[RPBE on r²SCAN geometries] tetragonal niobium trialuminide [I4/mmm], Ag diffusion via vacancies, on the Al sublattice, in a pair with one Al vacancy (remark: not checked against measurements; activation energies built on it missed their lab check): barrier to migration parallel to the (001) plane = 1.34 eV, upper bound on the barrier to 3D long-range migration, E_m = 1.52 eV, peak energy of the highest impurity–vacancy exchange step, measured from the most strongly bound impurity–vacancy pair = 1.34 eV
[HISS] elemental silicon-I, defect pair of a substitutional Al atom and a substitutional N atom, net magnetization 0 μB (q = 0), 1 μB (q = -1): ΔQ in the one-dimensional configuration coordinate diagram (0/-1) = 4.87 amu^½ Å, maximum displacement of any atom between the q = 0 and q = -1 geometries = 0.61 Å
[rev-vdW-DF2] α-cristobalite SiO₂(101) surface with 4.9 single silanol groups per nm², band of the symmetric C-H stretch of CH3 bonded to Mo (one mode per cell) at the reacting site after the step O-MoCl4* + AlMe3 → O-MoMeCl3* + AlMe2Cl (earlier: MoCl5 binds at O-H and loses Cl as HCl), computational cell 1.6 nm² in area (remark: the product may have lower forms): bond length averaged over the stretching bonds = 1.106 Å
[RPBE//rev-vdW-DF2] dissociation of adsorbed SiH(CH₃)₃ into adsorbed Si(CH₃)₃ and H on I-precovered Mo(110) (5.3 I atoms per nm²), slab area 1.12 × 10⁻¹⁴ cm² per cell (remark: any barrier to entering the layer is left out): E_TS relative to the gas-phase reactant = 1.92 eV
[DFT (r2SCAN)] cobalt interstitial in hydrogenated SiCN glass, 21 at.% hydrogen, q = +1 e, averaged over the simulation cells (remark: not checked against measurements; the glass is a bond-switching model; the guest binds to a flaw of the glass in some cells; the glass settles at the lowest site, which raises the barrier; a lower path may be missing): energy barrier to migrate 10 Å from the most stable site = 2.79 eV
[DFT (r2SCAN)] 4H-carborundum, defect pair of a vanadium-on-Si substitution and a H interstitial defect, hexagonal Si site, spin moment 2 μB in charge state 0 and 1 μB in charge state -1, metastable in charge state 0 (remark: a lower electronic state was found; one vibration describes it poorly; such barriers missed their lab check, and real ones can be far lower): classical electron capture barrier at charge 0 from the configuration coordinate diagram = 0.15 eV
[r²SCAN with spin–orbit coupling] Pd2In [Pnma] (remark: not checked against measurements): specific Sharvin conductance, (001) plane = 0.663 ×10¹⁵ S/m², specific Sharvin conductance, (100) plane = 0.426 ×10¹⁵ S/m², specific Sharvin conductance, (010) plane = 0.597 ×10¹⁵ S/m², specific Sharvin conductance, (110) plane = 0.542 ×10¹⁵ S/m², specific Sharvin conductance, (101) plane = 0.492 ×10¹⁵ S/m², specific Sharvin conductance, (011) plane = 0.651 ×10¹⁵ S/m²
[optB86b-vdW] an antiparallel bilayer of MgCl2 on PtSe2 in AbC CbA stacking, sites lettered from the bottom, anions in capitals, strained to a common lattice (remark: not checked against measurements; sensitive to the choice of valence shells): stacking energy ΔE_stack relative to the AbC AcB registry = 55.82 meV per unit cell, vdW gap d_vdW (atomic plane to atomic plane) = 3.734 Å
[rev-vdW-DF2] reaction SiH3CH3* → CH3* + SiH3* on Si-terminated CoSi2(111) precovered with 5.4 CH3 per nm², slab area 1.12 × 10⁻¹⁴ cm² per cell (remark: not checked against measurements; the surface itself rearranges; the layer rearranges into a lower form than its reference): reaction energy at infinite separation of the adsorbed species = -0.82 eV
[HSE06 ΔSCF on r²SCAN+rVV10 geometries] clean (1̄11) face of HfO₂ in the monoclinic phase, C atom (in CH3S; bonded to 3 H and S) of reacted MeSH (split into CH3S (on Hf) and H (on O)), adsorption density 0.76 nm⁻² (remark: not checked against measurements; other products may be lower): core-level C 1s binding-energy shift (relative to C bonded to 3 H and S in gaseous MeSH) = -1.44 eV
[PBEsol on rescaled r²SCAN geometries] PdSi [Pnma], free-standing 1.21 nm thick (010) film, 7 atomic layers (remark: not checked against measurements): energy per atom relative to the bulk crystal at 0 K = 0.239 eV/atom, (E − E_bulk)/A at 0 K (A the nominal surface area) = 1.58 J/m^2
[PBEsol at r²SCAN's lattice] hafnium zirconate [Pc], defect pair of a C-on-O substitution and a W-on-Hf substitution, polar orthorhombic phase, Hf and Zr in alternate (001) planes, charge -2, at a 4-fold site of O, C1 symmetry, local vibrational mode: the only one, mainly a stretch of W-C (remark: its lab check passed, but had no case like this): harmonic vibrational wavenumber = 911 cm^-1
[r²SCAN+rVV10] Ge(110) covered with hydrogen except at the reacting site, band of the scissor of PH2 bonded to Ge (one mode per cell) at the reacting site after the step PH3(g) → PH2* + H* (at two bonded surface atoms (bare Ge and bare Ge)), computational cell 1.4 nm² in area (remark: not checked against measurements; the product may have lower forms): out-of-plane IR intensity per cell = 0.1 km/mol
[HSE06 on r²SCAN geometries] a-InGaZnO (In:Ga:Zn = 5:1:6), O atom (bonded to 1 In and 3 Zn at 1.89 to 2.07 Å), pristine structure from quench run 7 (remark: such values missed their lab check; a learned potential made the glass): ¹⁷O quadrupole coupling C_Q (eQV_zz/h) = -1.67 MHz
[HSE06 on r²SCAN+rVV10 geometries] zinc blende BeO doped with 25% Mg on the cation sites, stress-free, Be₃₆Mg₁₂O₄₈ SQS supercell, one configuration (remark: not checked against measurements): ΔE relative to wurtzite = 53.1 meV per formula unit
[DFT (PBEsol)] Si0.5Ge0.5(100), with OH on each dimer's Si and H on its Ge, on alternate sides of the row, band of the bend of OH bonded to Si (mixed with the Si-O stretch of OH bonded to Si; motion of the slab's own bonds; 2 modes per cell) at the reacting site after the step O-H* + MoO2Cl2 → O-MoO2Cl* + HCl, 1.2 nm² cell (remark: one random arrangement of the alloy; the product may have lower forms): intensity-weighted centroid of the harmonic frequencies = 922 cm^-1